Relaxed structures from a DFT study of interstitial H inside the layer in free-standing monolayer GaS

They can include metastable forms and reference structures, such as a clean host or a free molecule. Learned potentials proposed many of the starting structures, and made any amorphous part.

A slab (Ga72HS72, charge -1), relaxed in rev-vdW-DF2:
145
Lattice="21.6599 0 0 -10.83 18.7581 0 0 0 21" pbc="T T F"
S -0.031 2.123 8.098
S 3.629 2.095 8.107
S 7.231 2.079 8.14
S 1.809 5.239 8.096
S 5.417 5.223 8.14
S 3.614 8.348 8.148
S -1.804 11.464 8.15
S 1.807 11.468 8.149
S 0.005 14.589 8.15
S -9.007 17.669 8.097
S -5.389 17.706 8.097
S -1.793 17.714 8.149
S 10.836 2.083 8.15
S 14.441 2.082 8.157
S 18.044 2.076 8.167
S -1.81 5.223 8.153
S 9.026 5.211 8.15
S 12.636 5.21 8.157
S 16.245 5.207 8.16
S -3.613 8.34 8.152
S -0.003 8.344 8.15
S 7.222 8.342 8.15
S 10.83 8.338 8.157
S 14.439 8.336 8.159
S -5.413 11.459 8.152
S 5.418 11.47 8.153
S 9.024 11.464 8.156
S 12.633 11.465 8.159
S -7.211 14.579 8.153
S -3.605 14.584 8.15
S 3.613 14.591 8.154
S 7.229 14.597 8.169
S 10.819 14.588 8.167
S 1.812 17.715 8.153
S 5.426 17.72 8.17
S 9.073 17.744 8.154
Ga 3.563 0.017 9.221
Ga -1.802 3.124 9.235
Ga 1.797 3.082 9.219
Ga 5.412 3.125 9.214
Ga 9.023 3.12 9.237
Ga 12.638 3.121 9.246
Ga 0.026 6.24 9.224
Ga 3.585 6.245 9.221
Ga 14.444 6.249 9.248
Ga -3.606 6.254 9.245
Ga 7.214 6.254 9.236
Ga 10.828 6.251 9.245
Ga -5.413 9.38 9.246
Ga -1.804 9.379 9.241
Ga 1.805 9.38 9.236
Ga 5.414 9.385 9.24
Ga 9.022 9.384 9.246
Ga 12.634 9.384 9.248
Ga -7.216 12.508 9.245
Ga -3.609 12.506 9.241
Ga 0.001 12.506 9.241
Ga 3.612 12.509 9.243
Ga 7.222 12.519 9.247
Ga -9.025 15.636 9.235
Ga -1.804 15.631 9.236
Ga 1.809 15.632 9.243
Ga 5.424 15.637 9.246
Ga -5.413 15.662 9.224
Ga 9.034 15.716 9.235
Ga -3.63 18.74 9.221
Ga 7.297 18.724 9.235
Ga 0.005 18.754 9.241
Ga 3.623 18.753 9.248
Ga 16.252 3.115 9.251
Ga 10.824 12.516 9.25
Ga 0.301 0.173 9.384
H 1.744 1.004 10.118
Ga -1.799 3.116 11.696
Ga 1.788 3.123 11.656
Ga 5.405 3.12 11.672
Ga 9.017 3.12 11.695
Ga 12.634 3.122 11.706
Ga 16.248 3.118 11.708
Ga 0.017 6.242 11.69
Ga 3.587 6.241 11.686
Ga 7.211 6.249 11.695
Ga 14.442 6.25 11.707
Ga -3.605 6.251 11.703
Ga 10.826 6.25 11.704
Ga -5.413 9.38 11.706
Ga -1.805 9.378 11.7
Ga 1.803 9.377 11.696
Ga 5.411 9.378 11.698
Ga 9.02 9.381 11.705
Ga 12.633 9.382 11.707
Ga -7.219 12.51 11.703
Ga -3.611 12.505 11.7
Ga -0.001 12.505 11.701
Ga 3.608 12.504 11.703
Ga 7.215 12.502 11.704
Ga 10.825 12.512 11.708
Ga -9.03 15.642 11.695
Ga -1.808 15.631 11.696
Ga 1.803 15.63 11.703
Ga 5.411 15.63 11.706
Ga 9.011 15.647 11.704
Ga -5.416 15.652 11.69
Ga -7.23 18.744 11.658
Ga -3.631 18.744 11.686
Ga 7.227 18.738 11.704
Ga -0.003 18.755 11.699
Ga 3.605 18.755 11.705
Ga 10.74 18.706 11.761
S 3.6 2.078 12.741
S -0.001 2.089 12.789
S 7.211 2.079 12.773
S 10.824 2.082 12.792
S 14.435 2.082 12.801
S 18.049 2.079 12.793
S -1.801 5.213 12.783
S 1.804 5.223 12.812
S 5.406 5.206 12.773
S 9.018 5.207 12.788
S 12.632 5.209 12.796
S 16.246 5.21 12.797
S -3.61 8.338 12.796
S -0.002 8.336 12.783
S 3.608 8.333 12.782
S 7.215 8.333 12.792
S 10.827 8.335 12.795
S 14.439 8.336 12.796
S -5.414 11.463 12.796
S -1.806 11.463 12.793
S 1.802 11.461 12.792
S 5.409 11.457 12.796
S 9.021 11.46 12.801
S 12.635 11.464 12.797
S -7.216 14.591 12.782
S -3.612 14.588 12.783
S -0.003 14.588 12.792
S 3.602 14.585 12.798
S 7.209 14.576 12.798
S 10.825 14.59 12.793
S -9.022 17.712 12.789
S -5.404 17.708 12.813
S -1.809 17.716 12.782
S 1.797 17.713 12.797
S 5.398 17.713 12.798
S 8.95 17.673 12.904
